First-principles data

Compound & Space group & System & Theory & Remark & Result \\
\hline
rutile TiO2 with 2 Sc for Ti and 1 O vacancy in 8 formula units & - & lowest arrangement found, (101) film clamped to the lattice of RuO2, space group P1, the ideal rutile cell's axes & DFT (PBEsol) & not checked against measurements; the film keeps a shear from its dopants' order; undoped rutile TiO2 comes out much too soft; includes local shifts around the defects & ionic polarisation using formal charges 7.7 μC cm⁻² \\
CHC(O)CC(O)O(ads) on Ir(100) & - & - & rev-vdW-DF2 & - & total net Bader charge summed over the adsorbate atoms -1.01 e; ΔΦ_ads at an area of 1.19 nm² per adsorbate 0.69 eV; highest unscaled harmonic adsorbate frequency ω_max 2991 cm^-1 \\
cubic silicon (Si) & Fd-3m & substitutional Tl on the Si site at the 90° Shockley partial dislocation, Burgers vector 1/6⟨112⟩, line along ⟨110⟩, glide plane (111), core structure: glide set, with the single-period reconstruction, one defect per 15.4 Å of line & HSE06 on r²SCAN geometries & not checked against measurements & ground-state charge of the core-segregated defect with EF at the middle of the band gap -1 e; equilibrium charge state q in the bulk for EF = E_VBM + Eg/2 -1 e; core-site defect level (+1/-1) above bulk Ev 0.25 eV; (0/-1) transition level above the bulk valence band maximum for the defect in bulk material 0.20 eV \\
hexagonal silicon carbide (SiC) & P6_3mc & Si substituting for C at the C core of an intrinsic (vacancy-type) Frank partial, polytype 4H, Burgers vector b = 1/4[0001], line sense ⟨11-20⟩, fault lying in (0001), best core structure located, defects 12.3 Å apart along the core & HSE06 on r²SCAN geometries & the same calculation in r2SCAN missed its lab check in Si & binding energy to the dislocation in charge state 0 (positive = attractive) 4.21 eV; binding energy to the dislocation in charge state +1 (positive = attractive) 5.06 eV \\
a shorted capacitor of wurtzite Al0.67Sc0.33N (0001) on Mo(110) and under Ru(0001) & - & 8 cation planes thick, ordered alloy with zigzag chains of the rarer cation, bcc Mo and hcp Ru strained to fit the film, abrupt single-domain model, polarized toward the top interface & HSE06 band edges on the r²SCAN+rVV10 line-up & this method missed its lab check & EC − EF at the interface that the polarisation points away from 1.41 eV; electron barrier height for polarization directed toward the interface 1.94 eV; hole barrier height for polarization directed away from the interface 2.86 eV; hole injection barrier at the electrode to which the polarization points 2.33 eV \\
cubic aluminum (Al) & Fm-3m & random substitution of aluminum by fluorine, N_defects/N_sites = 2.9/100 & DFT (PBEsol) & many defects may have changed form on relaxing & volumetric mass density 2.73 g/cm³; volume change relative to the perfect crystal with the same number of lattice sites (uncertainty at least 0.5 percentage points) 0.4 % \\
polar orthorhombic (Pca21) ZrO2 with Y on 12.5% of the cation sites and compensating vacancies on 3.12% of the O sites & - & (001) film at +2% biaxial strain, one quasi-random Zr28Y4O62 cell, uniform polarization reversal with the polar and spacer layers swapping roles & DFT (PBEsol) & the same calculation in r2SCAN+rVV10 missed its lab check; a more distorted form of the stress-free polar phase is lower; real films switch at far lower fields & theoretical intrinsic coercivity from the steepest slope of the polarization-reversal path, forward 10.3 MV/cm; intrinsic coercive field from the maximum slope of the switching path, backward 5.0 MV/cm \\
non-crystalline In–Ga–Zn oxide with [In]:[Ga]:[Zn] = 1:1:4 & - & O atom (bonded to 1 In, 1 Ga and 1 Zn at 1.81 to 2.17 Å), melt-quench model no. 5, without defects & DFT (r2SCAN) & such values missed their lab check; a learned potential made the glass & nuclear quadrupole coupling constant C_Q of ¹⁷O 4.67 MHz; asymmetry parameter η of the electric field gradient tensor 0.00 \\
β-Ga2O3 (010) surface without adsorbates & - & C atom (in C2H5; bonded to 2 H and C, and to Ga of the surface) of reacted GaEt3 (split into C4H10Ga (on O) and C2H5 (on Ga)), coverage 0.73 × 10¹⁴ cm⁻² & HSE06 ΔSCF on r²SCAN+rVV10 geometries & not checked against measurements; the surface is metastable, as it has a lower form; other products may be lower & C 1s binding energy shift referenced to C bonded to 2 H, C and Ga in gaseous triethylgallium -0.12 eV \\
ZrSi2 & Cmcm & free-standing 1.32 nm diameter [100] nanowire, 30 atoms per repeat, as Zr10Si20 & RPBE on rescaled r²SCAN geometries & not checked against measurements; partly reconstructed from the ideal cut & excess energy with respect to bulk at 0 K 0.481 eV atom⁻¹; effective surface energy γ_eff at 0 K (excess energy per nominal area) 1.49 J m⁻² \\
hexagonal tantalum disilicide (TaSi2) & P6_222 & interstitial niobium & PBEsol on r²SCAN geometries & not checked against measurements & solution energy of Nb relative to bulk Nb 5.39 eV \\
cleavage of the Si–N bond of the silicon nitride cluster model SiF3-NHSiF3 by HF in aqueous solution & - & microsolvated by 3 extra waters, 1 mol/L etchant, associative route & LC-ωPBE-D3(BJ)/SMD//B3LYP-D4 & this method missed its lab check; ωB97M-V's Si-N barriers are far below those from measured etch rates & Gibbs free energy of activation ΔG‡ at 25 °C for the greatest climb from the reactants or any previously reached minimum 34.3 kJ mol⁻¹; per-bond log10 TST rate (rate in s⁻¹) for 1 M etchant at T = 25 °C 6.8 \\